DFT results

| formula | space group | theory | remark | result |
|---|---|---|---|---|
| Cl2Ni2O3Te(001) surface | P2_1/m | r2SCAN+U+rVV10 | - | surface formation energy 0.41 J/m² |
| In2Sb2Sn3 | Pnnm | Meep, on r2SCAN+rVV10 | - | contrast of the reticle's dense line/space pattern 93.6 %; mask-induced best-focus difference between two pitches 18.7 nm |
| B2O5SrZn | C2 | r2SCANh | - | calculated smallest valence-to-conduction band separation at the same k-point 5.70 eV; crystal density 3.99 g/cm^3; formation energy with respect to competing phases 26 meV/atom |
| CdPt7Si2 | I4/mmm | r²SCAN | - | volume per atom 15.7 Å³/atom |
| SrCu2GeSe4 | Ama2 | r²SCAN | - | lattice thermal conductivity κ_L in the c direction at 300 K from the phonon BTE with the r2SCAN functional 1.49 W/mK |
| Sc4CoNi2 | I4/mmm | r²SCAN | - | net magnetization 0.24 μB per atom |
| MnSb2Zr5 | I4/mcm | r²SCAN | - | modulus of elasticity in shear 60 GPa; tensile modulus 153 GPa |
| B2K3O6Y | Pnnm | r²SCAN | - | formation energy from the elements -2.70 eV per atom |
| Cd3Pd5(114) surface | I4/mmm | r2SCAN+rVV10 | - | surface formation energy 1.51 J/m² |
| Mn4O9Ta2(10-10) surface | P-3c1 | r2SCAN+U | - | surface formation energy 1.01 J/m² |
| AgZn2InSe4 | I-42m | HSE | with a line 96% as strong at 192 cm⁻¹ | Raman shift of the strongest line from 150 to 450 cm⁻¹ calculated with HSE06 161 cm⁻¹ |
| AgGa6Na(001) surface | P4/mmm | r²SCAN | perhaps lowered by a distortion | surface formation energy 0.75 J/m² |
| AsClF2 | Ama2 | HSEsol | - | net magnetization 0.00 μB per atom |
| Na2HgSnS4 | I-4 | r²SCAN | - | formation energy from the elements -0.80 eV per atom |
| NTi3Zr | Cmcm | r2SCAN, for the best-conducting or the mean polarisation | above a zero of ε1 at 1.29 eV that is too damped to count | lowest plasmon energy for the electric field along the most conductive direction or averaged over directions 13.47 eV |
| O4SnZr(100) surface | Cmmm | r²SCAN | - | surface formation energy 1.15 J/m² |